Calculated properties

| Crystal | Symmetry | Case | Functional | Remark | Formation energy E_f [eV] |
|---|---|---|---|---|---|
| O6OsSr3 | P-1, triclinic | neutral O vacancy (V_O) (site 2 of 3), 30-atom simulation cell, with respect to the elemental phases | OFR2 | doubtful: it includes the strain energy of another functional's geometry | 2.85 |
| BaNi2Si | P6_3/mmc, hexagonal | neutral Si vacancy (V_Si), 32-atom simulation cell, with respect to the elemental phases | PET-OMat-S (machine-learned potential) | - | 3.33 |
| AgAl2LiS4 | I-42m, tetragonal | neutral Al antisite on the Ag site (Al_Ag), 40-atom simulation cell, with respect to the elemental phases | MACE-MPA-0 (machine-learned potential) | - | 0.55 |
| As2B5N2P | Cm, monoclinic | neutral B vacancy (V_B) (site 4 of 5), 30-atom simulation cell, with respect to the elemental phases | PET-OMat-S (machine-learned potential) | - | -0.09 |
| AuMg6Pt5 | P2/m, monoclinic | neutral Au antisite on the Mg site (Au_Mg) (next to 2 Au, 4 Mg and 6 Pt), 24-atom simulation cell, with respect to the elemental phases | HSE06 hybrid DFT | doubtful: it includes the strain energy of another functional's geometry | 1.26 |
| OTi2Zn | P2_1/m, monoclinic | neutral N in an interstitial position (N_i), 32-atom simulation cell, with respect to the elemental phases | r2SCAN meta-GGA | - | -1.91 |
| AlCa2Ga4Zn3 | P-4m2, tetragonal | neutral Ca vacancy (V_Ca), 40-atom simulation cell, with respect to the elemental phases | DFT (PBEsol) | doubtful | 2.91 |
| C2Sc4SeSn | P-6m2, hexagonal | neutral Sc vacancy (V_Sc) (site 2 of 2), 32-atom simulation cell, with respect to the elemental phases | PET-OMat-S (machine-learned potential) | - | 5.37 |
| PdTlY | P31m, trigonal | neutral Pd antisite on the Tl site (Pd_Tl), 27-atom simulation cell, with respect to the elemental phases | TM | doubtful: it includes the strain energy of another functional's geometry | 0.13 |
| Pd2Te3 | R-3m, rhombohedral | neutral Te antisite on the Pd site (Te_Pd), 35-atom host supercell, Te-rich regime | r2SCAN+SOC | doubtful: it includes the strain energy of another functional's geometry | 0.22 |
| Nb2P3Ta | Cm, monoclinic | neutral Nb vacancy (V_Nb) (site 4 of 4), 48-atom simulation cell, with respect to the elemental phases | N12 | doubtful: it includes the strain energy of another functional's geometry | 5.69 |
| Mo12Ir2PtAl | Pmm2 | neutral Ir vacancy (site 1 of 2), 32-atom cell, from the pure elements | DFT (PBEsol) | - | 3.29 |
| Ba2CuP2Pd | P-6m2, hexagonal | neutral O in an interstitial position (O_i), 24-atom simulation cell, with respect to the elemental phases | MACE-MPA-0 (machine-learned potential) | - | -3.06 |
| C3Nb4TaV | P3m1, trigonal | neutral Ta antisite on the vanadium site (Ta_V), 36-atom simulation cell, with respect to the elemental phases | DFT (PBEsol) | - | -0.37 |
| Cs2IrOCl5 | Cmcm | neutral Ir vacancy, 36-atom cell, from the pure elements | r2SCAN meta-GGA | doubtful: it includes the strain energy of another functional's geometry | 6.03 |
| FeGe3Mn4 | P-31m, trigonal | neutral Mn self-interstitial (Mn_i), 32-atom simulation cell, with respect to the elemental phases | AM05 | doubtful: it includes the strain energy of another functional's geometry | 0.85 |
| TaPtTe5 | Cmcm | neutral Te-on-Pt antisite, 42-atom cell, from the pure elements | SOGGA | doubtful: it includes the strain energy of another functional's geometry | 1.97 |
| ZrFe5Ga7 | Cm | neutral Zr-on-Fe antisite (next to 4 Fe and 6 Ga), 26-atom cell, from the pure elements | DFT (PBEsol) | - | 0.45 |
| BiCl6Cu2K | P-1, triclinic | neutral Cu vacancy (V_Cu), 30-atom simulation cell, with respect to the elemental phases | PBEsol+D3 | doubtful: it includes the strain energy of another functional's geometry | 0.03 |
| CdHg2S2Se | C2, monoclinic | neutral Se vacancy (V_Se), 24-atom simulation cell, with respect to the elemental phases | rVV10 | - | 1.14 |
| BiSc4SeTe2 | P2/m, monoclinic | neutral Te vacancy (V_Te) (site 1 of 2), 32-atom simulation cell, with respect to the elemental phases | r2SCAN meta-GGA | - | 3.72 |
| Nb2O7Sr3 | I4/mmm, tetragonal | neutral O vacancy (V_O) (site 1 of 3), 24-atom simulation cell, with respect to the elemental phases | DFT-LDA | doubtful: it includes the strain energy of another functional's geometry | 6.96 |
| HgS5Zn4 | I-4, tetragonal | neutral Hg vacancy (V_Hg), 40-atom simulation cell, with respect to the elemental phases | PET-OMat-S+D3(BJ) (machine-learned potential) | - | 2.70 |
| Ca6Se8Y | Fm-3m, cubic | neutral Se vacancy (V_Se) (5-fold site), 30-atom simulation cell, with respect to the elemental phases | MS1 | doubtful: it includes the strain energy of another functional's geometry | 0.54 |